## rhombohedral BaPbTe₂ [R-3m]
PET-OMat-S (machine-learned potential) results
formation energy: -1.08 eV atom⁻¹

## orthorhombic ordered Ba₀.₅Sr₀.₅Sc₂InGa [Amm2]
r²SCAN results
electronic density of states near the Fermi level (within about 0.2 eV): 1.015 states/eV per atom

## hexagonal aluminum(III) oxide [P6₃/mmc]
HSE06 results
theoretical minimum vertical band gap: 6.237 eV
observed: Al2O3 (α, R-3c): band gap 8.7 eV (single crystal)

## rhombohedral WRu [R3]
r²SCAN results
remark: doubtful
electron-phonon resistivity at 300 K: 308.5 μΩ·cm

## tetragonal Fe₂PtPd [P4/mmm], +0.8% biaxial strain in the (001) plane
r²SCAN results
lowest q = 0 optical phonon frequency ν_opt (minus sign if imaginary): 107.7 cm⁻¹

## tetragonal GaBP₂ [P-4m2], +0.8% uniaxial strain along [100]
GW (G₀W₀@HSE06) results
theoretical minimum vertical band gap: 1.675 eV

## tetragonal ZnTl₂ [I4/mcm]
vdW-DF-cx results
electronic density of states near the Fermi level (within about 0.2 eV): 0.427 states/eV per atom

## rhombohedral Ti₂TaMo₂ [R-3m]
PBEsol results
ab-plane ρ × λ: 9.753 10⁻¹⁶ Ω m²
ρ × λ parallel to the c axis: 7.527 10⁻¹⁶ Ω m²
Poisson's ratio (Voigt–Reuss–Hill average): 0.345
longitudinal sound velocity vl (polycrystalline): 5.328 km/s
aggregate shear-wave velocity VS: 2.590 km/s
Debye temperature from elastic constants: 344.1 K

## SnZn3Se3Te [P3m1]
r²SCAN results
calculated density: 5.239 g/cm³
⟨dNN⟩: 2.548 Å
unit-cell edge length a: 4.059 Å
cell length c: 15.09 Å
⟨dNN⟩ (Sn site, 4-fold coordination): 3.037 Å

## triclinic AgAlCl₃Br [P1]
PBEsol results
remark: doubtful
directionally averaged hole effective mass (harmonic mean): 2.461 m_0

## monoclinic InAl₃N₃Sb [Pm]
PBEsol results
B0: 71 GPa

## Ca4SSe3 [Cmmm], -3.6% biaxial strain in the (001) plane
PET-OMAD-S (machine-learned potential) results
V/N: 23.3 Å^3/atom

## tetragonal Zr₂TiRh [P4/mmm]
r²SCAN results
formation energy: -0.41 eV atom⁻¹

## hexagonal CuAg [P-6m2]
PBEsol results
remark: without LO-TO splitting
maximum zone-center phonon frequency (no LO-TO splitting): 218 cm⁻¹

## InGa2Al2N5 [Cm]
PBEsol results
V/N: 11.7 Å^3/atom

## Zr4RhIn [P4/mmm]
MACE-MPA-0 (machine-learned potential) results
remark: without LO-TO splitting
maximum zone-center phonon frequency (no LO-TO splitting): 204 cm⁻¹

## tetragonal ordered PbS₀.₅Se₀.₂₅Te₀.₂₅ [I-42m]
r²SCAN results
calculated density: 5.766 g/cm³
⟨dNN⟩: 2.908 Å
unit-cell edge length a: 6.885 Å
cell length c: 13.36 Å
⟨dNN⟩ (Pb site, 4-fold coordination): 2.957 Å

## rhombohedral BaCu₂Al [R-3m], +1.5% uniaxial strain along [0001]
LDA results
theoretical bandgap energy: 0.00 eV

## rhombohedral Pb₄CdSTe₄ [R-3m], at 4 GPa
SG4 results
theoretical minimum vertical band gap: 0.402 eV

## tetragonal La₃Y₃Au₄Zn₂ [I4/mmm]
PBEsol results
B0: 74 GPa

## cubic BaSc₂Mg [Fm-3m]
LDA+SOC results
electronic density of states near the Fermi level (within about 0.2 eV): 2.185 states/eV per atom
mean magnitude of the group velocity on the Fermi surface: 1.569 10⁵ m/s

## hexagonal WCoGe [P6₃mc]
HSE06 results
theoretical bandgap energy: 0.00 eV

## HfHgTe2 [R-3m]
PET-OMAD-S (machine-learned potential) results
formation energy: -0.53 eV atom⁻¹

## orthorhombic ordered Ga₀.₇₅Al₀.₂₅P₀.₂₅As₀.₇₅ [Pmm2], +1.5% biaxial strain in the (001) plane
PBEsol results
remark: doubtful
ε(0): 14.3